Computed values

| formula | space group | system | theory | result |
|---|---|---|---|---|
| (10-11) PbTaS2 surface | #194 | terminated by half a layer of S over S and Ta | DFT-r2SCAN | work function 4.35 eV |
| Ba8Rh3O | R-3m | - | r²SCAN+rVV10 | layer net moment 0.92 μB per formula unit; layer thickness between outermost nuclei 3.46 Å; layer strain when freed 0.4 %; layer spacing in the crystal 7.37 Å; shortest contact between layers 4.70 Å |